Computed values

Within DFT-r2SCAN, Sr$_{3}$WN$_{4}$ [C2/c] is found to have a m*$_{DOS}$ (electrons) of 0.89 m0, a N$_{C}$ (300 K) of 2.1e+19 cm⁻³, an energy offset of the second conduction band from the first of 0.44 eV, a hole mass of 13 m0, a density of states effective mass of holes of 11 m0 and a N$_{v}$ at room temperature of 9.1e+20 cm⁻³.

vacancy-ordered double perovskite cesium chloroplatinate [Fm$\bar{3}$m] was studied in r2SCAN+rVV10, where its m*$_{DOS}$ (electrons) equals 1.7 m0, its N$_{C}$ (300 K) equals 5.7e+19 cm⁻³, its energy offset of the second conduction band from the first equals 0.64 eV, its hole mass equals 5.5 m0, its density of states effective mass of holes equals 16 m0 and its N$_{v}$ at room temperature equals 1.6e+21 cm⁻³.

Within r2SCAN+rVV10, Sn₂K₂RbCl₇ [Imm2] is found to have a m*$_{DOS}$ (electrons) of 1.7 m0, a N$_{C}$ (300 K) of 5.6e+19 cm⁻³, an energy offset of the second conduction band from the first of 0.27 eV, a hole mass of 0.76 m0, a density of states effective mass of holes of 1.7 m0 and a N$_{v}$ at room temperature of 5.8e+19 cm⁻³.

Rb$_{2}$Ag$_{2}$PuS$_{4}$ [C2/m] was studied in r2SCAN+rVV10, where its m*$_{DOS}$ (electrons) equals 8.4 m0, its N$_{C}$ (300 K) equals 6.1e+20 cm⁻³, its separation between the lowest conduction band and the next one of the same spin equals 0.10 eV, its hole mass equals 2.1 m0, its density of states effective mass of holes equals 4.9 m0 and its N$_{v}$ at room temperature equals 2.7e+20 cm⁻³.

Within DFT-r2SCAN, Mg3Al7Si4O22 [Amm2] is found to have a m*$_{DOS}$ (electrons) of 5.7 m0, a N$_{C}$ (300 K) of 3.4e+20 cm⁻³, a separation between the lowest conduction band and the next one of the same spin of 0.56 eV, a ΔE from CBM to opposite-spin CBM of 3.20 eV, a density of states effective mass of holes of 13 m0 and a N$_{v}$ at room temperature of 1.2e+21 cm⁻³.

Within r2SCAN+rVV10, Tl$_{3}$Pb$_{2}$TaS$_{6}$ [C2/m] is found to have a m*$_{DOS}$ (electrons) of 3.1 m0, a N$_{C}$ (300 K) of 1.4e+20 cm⁻³, an energy offset of the second conduction band from the first of 0.11 eV, a hole mass of 0.34 m0, a density of states effective mass of holes of 0.54 m0 and a N$_{v}$ at room temperature of 1e+19 cm⁻³.

Within DFT-r2SCAN, NaEr(SO$_{4}$)$_{2}$ [P2$_{1}$/m] is found to have a m*$_{DOS}$ (electrons) of 5.8 m0, a N$_{C}$ (300 K) of 3.5e+20 cm⁻³, an energy offset of the second conduction band from the first of 0.00 eV, a hole mass of 5.0 m0, a density of states effective mass of holes of 11 m0 and a N$_{v}$ at room temperature of 8.8e+20 cm⁻³.

Within r2SCAN+U, Ca2V3O8 [P63] is found to have a m*$_{DOS}$ (electrons) of 14 m0, a N$_{C}$ (300 K) of 1.2e+21 cm⁻³, a separation between the lowest conduction band and the next one of the same spin of 0.00 eV, a hole mass of 8.8 m0, a density of states effective mass of holes of 9.9 m0 and a N$_{v}$ at room temperature of 7.8e+20 cm⁻³.

Er$_{3}$CuSiS$_{7}$ [P6$_{3}$] was studied in DFT-r2SCAN, where its m*$_{DOS}$ (electrons) equals 1.2 m0, its N$_{C}$ (300 K) equals 3.4e+19 cm⁻³, its energy offset of the second conduction band from the first equals 0.52 eV, its hole mass equals 1.3 m0, its density of states effective mass of holes equals 2.2 m0 and its N$_{v}$ at room temperature equals 8.2e+19 cm⁻³.

C14H11ClN2O [P-1] was studied in r2SCAN+rVV10, where its m*$_{DOS}$ (electrons) equals 8.7 m0, its N$_{C}$ (300 K) equals 6.4e+20 cm⁻³, its energy offset of the second conduction band from the first equals 0.08 eV, its hole mass equals 13 m0, its density of states effective mass of holes equals 11 m0 and its N$_{v}$ at room temperature equals 8.9e+20 cm⁻³.

Within DFT-r2SCAN, Tb$_{2}$Cu(SO$_{4}$)$_{2}$(OH)$_{4}$ [P2$_{1}$/c] is found to have a m*$_{DOS}$ (electrons) of 7.9 m0, a N$_{C}$ (300 K) of 5.5e+20 cm⁻³, a separation between the lowest conduction band and the next one of the same spin of 3.23 eV, a hole mass of 11 m0, a density of states effective mass of holes of 7.7 m0 and a N$_{v}$ at room temperature of 5.4e+20 cm⁻³.

Within DFT-r2SCAN, NaAg2IrCl6 [R-3] is found to have a m*$_{DOS}$ (electrons) of 7.7 m0, a N$_{C}$ (300 K) of 5.3e+20 cm⁻³, an energy offset of the second conduction band from the first of 0.10 eV, a hole mass of 2.9 m0, a density of states effective mass of holes of 6.4 m0 and a N$_{v}$ at room temperature of 4.1e+20 cm⁻³.

UIn₃Cl₇ [Cm] was studied in r2SCAN+U, where its m*$_{DOS}$ (electrons) equals 3.7 m0, its N$_{C}$ (300 K) equals 1.8e+20 cm⁻³, its separation between the lowest conduction band and the next one of the same spin equals 0.14 eV, its ΔE from CBM to opposite-spin CBM equals 1.06 eV, its hole mass equals 1.0 m0 and its density of states effective mass of holes equals 0.63 m0.

Within DFT-r2SCAN, Rb$_{2}$Li$_{3}$GaO$_{4}$ [Ibam] is found to have a m*$_{DOS}$ (electrons) of 0.44 m0, a N$_{C}$ (300 K) of 7.2e+18 cm⁻³, an energy offset of the second conduction band from the first of 1.76 eV, a hole mass of 4.0 m0, a density of states effective mass of holes of 5.9 m0 and a N$_{v}$ at room temperature of 3.6e+20 cm⁻³.

SrLa$_{2}$Se$_{4}$ [Cmcm] was studied in r2SCAN+rVV10, where its m*$_{DOS}$ (electrons) equals 0.86 m0, its N$_{C}$ (300 K) equals 2e+19 cm⁻³, its energy offset of the second conduction band from the first equals 0.00 eV, its hole mass equals 1.1 m0, its density of states effective mass of holes equals 2.3 m0 and its N$_{v}$ at room temperature equals 8.8e+19 cm⁻³.

AcRuO$_{4}$Br [C2/m] was studied in DFT-r2SCAN, where its m*$_{DOS}$ (electrons) equals 12 m0, its N$_{C}$ (300 K) equals 1.1e+21 cm⁻³, its separation between the lowest conduction band and the next one of the same spin equals 0.00 eV, its hole mass equals 7.2 m0, its density of states effective mass of holes equals 6.0 m0 and its N$_{v}$ at room temperature equals 3.7e+20 cm⁻³.

trirutile Al$_{2}$TeO$_{6}$ was studied in DFT-r2SCAN, where its m*$_{DOS}$ (electrons) equals 0.46 m0, its N$_{C}$ (300 K) equals 7.9e+18 cm⁻³, its energy offset of the second conduction band from the first equals 0.75 eV, its hole mass equals 1.4 m0, its density of states effective mass of holes equals 1.4 m0 and its N$_{v}$ at room temperature equals 4e+19 cm⁻³.

Li$_{2}$CaSnBr$_{6}$ [R3] was studied in r2SCAN+rVV10, where its m*$_{DOS}$ (electrons) equals 1.2 m0, its N$_{C}$ (300 K) equals 3.1e+19 cm⁻³, its energy offset of the second conduction band from the first equals 0.44 eV, its hole mass equals 3.6 m0, its density of states effective mass of holes equals 11 m0 and its N$_{v}$ at room temperature equals 9e+20 cm⁻³.

When Se (P3121) is measured, the hole mass is 1.4 m_e (trigonal, density-of-states). trigonal selenium was studied in r2SCAN+rVV10, where its m*$_{DOS}$ (electrons) equals 0.38 m0, its N$_{C}$ (300 K) equals 5.8e+18 cm⁻³, its energy offset of the second conduction band from the first equals 1.69 eV, its hole mass equals 0.41 m0, its density of states effective mass of holes equals 3.2 m0 and its N$_{v}$ at room temperature equals 1.5e+20 cm⁻³.

Within r2SCAN+rVV10, C$_{17}$H$_{18}$OS$_{2}$ [Iba2] is found to have a m*$_{DOS}$ (electrons) of 3.7 m0, a N$_{C}$ (300 K) of 1.8e+20 cm⁻³, an energy offset of the second conduction band from the first of 0.11 eV, a hole mass of 8.1 m0, a density of states effective mass of holes of 7.9 m0 and a N$_{v}$ at room temperature of 5.5e+20 cm⁻³.

Within DFT-r2SCAN, Cs$_{2}$Cu$_{3}$TiF$_{12}$ [P2$_{1}$/c] is found to have a m*$_{DOS}$ (electrons) of 9.4 m0, a N$_{C}$ (300 K) of 7.3e+20 cm⁻³, a separation between the lowest conduction band and the next one of the same spin of 0.16 eV, a hole mass of 11 m0, a density of states effective mass of holes of 12 m0 and a N$_{v}$ at room temperature of 1.1e+21 cm⁻³.

KGaTe$_{2}$ [C2/c] was studied in r2SCAN+rVV10, where its m*$_{DOS}$ (electrons) equals 0.53 m0, its N$_{C}$ (300 K) equals 9.6e+18 cm⁻³, its energy offset of the second conduction band from the first equals 0.00 eV, its hole mass equals 1.4 m0, its density of states effective mass of holes equals 2.6 m0 and its N$_{v}$ at room temperature equals 1e+20 cm⁻³.

LaY$_{5}$N$_{6}$ [C2/m] was studied in DFT-r2SCAN, where its m*$_{DOS}$ (electrons) equals 0.57 m0, its N$_{C}$ (300 K) equals 1.1e+19 cm⁻³, its energy offset of the second conduction band from the first equals 1.27 eV, its hole mass equals 0.58 m0, its density of states effective mass of holes equals 1.2 m0 and its N$_{v}$ at room temperature equals 3.4e+19 cm⁻³.

Cs2HgSn3S8 [P212121] was studied in r2SCAN+rVV10, where its m*$_{DOS}$ (electrons) equals 0.32 m0, its N$_{C}$ (300 K) equals 4.5e+18 cm⁻³, its energy offset of the second conduction band from the first equals 0.37 eV, its hole mass equals 6.6 m0, its density of states effective mass of holes equals 5.8 m0 and its N$_{v}$ at room temperature equals 3.5e+20 cm⁻³.